Computed values

r2SCAN meta-GGA run on orthorhombic ZrMoMn [Imma, No. 74] finished: magnitude of the Mo quadrupole coupling constant = 4.39 MHz, highest zero-field quadrupole resonance frequency of the Mo nuclei = 1.31 MHz, EFG tensor eigenvalue V_zz for Mn = -1.81 ×10²¹ V/m², (V_xx − V_yy)/V_zz at the Mn site = 0.59, magnitude of the Mn quadrupole coupling constant = 14.4 MHz, highest zero-field quadrupole resonance frequency of the Mn nuclei = 4.07 MHz
r²SCAN+U run on monoclinic ZnCrSnF6 [Cc, No. 9] finished: magnitude of the Cr quadrupole coupling constant = 3.88 MHz, highest zero-field quadrupole resonance frequency of the Cr nuclei = 1.99 MHz, EFG tensor eigenvalue V_zz for Sn = -17.5 ×10²¹ V/m², (V_xx − V_yy)/V_zz at the Sn site = 0.06
r2SCAN meta-GGA run on Co2Ni3Cu [P-3m1] finished: magnitude of the Cu quadrupole coupling constant = 8.40 MHz, highest zero-field quadrupole resonance frequency of the Cu nuclei = 4.20 MHz
r2SCAN meta-GGA run on cubic Ca4MgCu [F-43m, No. 216] finished: magnitude of the Cu quadrupole coupling constant = 15.0 MHz, highest zero-field quadrupole resonance frequency of the Cu nuclei = 7.49 MHz
r2SCAN meta-GGA run on Pd8InSb2 [C2/m] finished: magnitude of the Sb quadrupole coupling constant = 111 MHz, highest zero-field quadrupole resonance frequency of the Sb nuclei = 32.2 MHz
r2SCAN meta-GGA run on monoclinic Ba8PdAu2In [P2/m, No. 10] finished: magnitude of the In quadrupole coupling constant = 169 MHz, highest zero-field quadrupole resonance frequency of the In nuclei = 26.0 MHz
r²SCAN+rVV10 run on triclinic C12H24Cl2CuN4O18Sr2 [P-1, No. 2] finished: magnitude of the Cu quadrupole coupling constant = 69.3 MHz, highest zero-field quadrupole resonance frequency of the Cu nuclei = 34.9 MHz, EFG tensor eigenvalue V_zz for Cl = 2.28 ×10²¹ V/m², (V_xx − V_yy)/V_zz at the Cl site = 0.56, magnitude of the Cl quadrupole coupling constant = 4.50 MHz, highest zero-field quadrupole resonance frequency of the Cl nuclei = 2.37 MHz
r2SCAN meta-GGA run on tetragonal VPt6In [P4/mmm, No. 123] finished: magnitude of the In quadrupole coupling constant = 46.1 MHz, highest zero-field quadrupole resonance frequency of the In nuclei = 7.69 MHz
r2SCAN meta-GGA run on tetragonal ScTaPd14 [P4/mmm, No. 123] finished: magnitude of the Ta quadrupole coupling constant = 469 MHz, highest zero-field quadrupole resonance frequency of the Ta nuclei = 101 MHz
r²SCAN+rVV10 run on monoclinic SrCa2SnBr8 [P2/m, No. 10] finished: magnitude of the Ca quadrupole coupling constant = 0.663 MHz, highest zero-field quadrupole resonance frequency of the Ca nuclei = 0.129 MHz, EFG tensor eigenvalue V_zz for Sn = 1.96 ×10²¹ V/m², (V_xx − V_yy)/V_zz at the Sn site = 0.34
r2SCAN meta-GGA run on La3Co2B2N3 [I4/mmm] finished: magnitude of the B quadrupole coupling constant = 1.15 MHz, highest zero-field quadrupole resonance frequency of the B nuclei = 0.577 MHz
r²SCAN+rVV10 run on rhombohedral Cs3Ce3MnS8 [R-3m, No. 166] finished: magnitude of the Mn quadrupole coupling constant = 10.8 MHz, highest zero-field quadrupole resonance frequency of the Mn nuclei = 3.23 MHz
r2SCAN meta-GGA run on monoclinic Mn2CoGaN [C2/m, No. 12] finished: magnitude of the Co quadrupole coupling constant = 69.6 MHz, highest zero-field quadrupole resonance frequency of the Co nuclei = 14.6 MHz, EFG tensor eigenvalue V_zz for Ga = -1.85 ×10²¹ V/m², (V_xx − V_yy)/V_zz at the Ga site = 0.52, magnitude of the Ga quadrupole coupling constant = 7.64 MHz, highest zero-field quadrupole resonance frequency of the Ga nuclei = 3.98 MHz
r2SCAN meta-GGA run on tetragonal Sr2Pt4In3Bi [P-4m2, No. 115] finished: magnitude of the Bi quadrupole coupling constant = 211 MHz, highest zero-field quadrupole resonance frequency of the Bi nuclei = 35.2 MHz
r²SCAN+rVV10 run on monoclinic K6H2I3Br [C2/m, No. 12] finished: magnitude of the Br quadrupole coupling constant = 32.1 MHz, highest zero-field quadrupole resonance frequency of the Br nuclei = 16.0 MHz
r2SCAN meta-GGA run on post-perovskite magnesium metagermanate [Cmcm, No. 63] finished: magnitude of the Ge quadrupole coupling constant = 8.16 MHz, highest zero-field quadrupole resonance frequency of the Ge nuclei = 1.34 MHz
r²SCAN+rVV10 run on HfNbS4 [C2/m] finished: magnitude of the Nb quadrupole coupling constant = 39.9 MHz, highest zero-field quadrupole resonance frequency of the Nb nuclei = 6.54 MHz
r2SCAN meta-GGA run on La2Au4InGa3 [P-4m2] finished: magnitude of the In quadrupole coupling constant = 136 MHz, highest zero-field quadrupole resonance frequency of the In nuclei = 22.6 MHz
r2SCAN meta-GGA run on rhombohedral ZnGa2Al4 [R-3m, No. 166] finished: magnitude of the Ga quadrupole coupling constant = 13.5 MHz, highest zero-field quadrupole resonance frequency of the Ga nuclei = 6.77 MHz
r2SCAN meta-GGA run on monoclinic V8Cr2Mn [C2/m, No. 12] finished: magnitude of the Mn quadrupole coupling constant = 2.99 MHz, highest zero-field quadrupole resonance frequency of the Mn nuclei = 0.814 MHz
r²SCAN+rVV10 run on trigonal KHgScBr6 [P-31c, No. 163] finished: magnitude of the Sc quadrupole coupling constant = 1.76 MHz, highest zero-field quadrupole resonance frequency of the Sc nuclei = 0.377 MHz, EFG tensor eigenvalue V_zz for Br = -15.7 ×10²¹ V/m², (V_xx − V_yy)/V_zz at the Br site = 0.59, magnitude of the Br quadrupole coupling constant = 117 MHz, highest zero-field quadrupole resonance frequency of the Br nuclei = 61.8 MHz
r2SCAN meta-GGA run on tetragonal Ru2AlSn [P4/mmm, No. 123] finished: magnitude of the Al quadrupole coupling constant = 1.89 MHz, highest zero-field quadrupole resonance frequency of the Al nuclei = 0.567 MHz, EFG tensor eigenvalue V_zz for Sn = 3.09 ×10²¹ V/m², (V_xx − V_yy)/V_zz at the Sn site = 0.00
r2SCAN meta-GGA run on Ca2MgAu7 [P-4m2] finished: magnitude of the Mg quadrupole coupling constant = 3.63 MHz, highest zero-field quadrupole resonance frequency of the Mg nuclei = 1.09 MHz
r2SCAN meta-GGA run on CaS [P63/mmc] finished: magnitude of the S quadrupole coupling constant = 1.98 MHz, highest zero-field quadrupole resonance frequency of the S nuclei = 0.991 MHz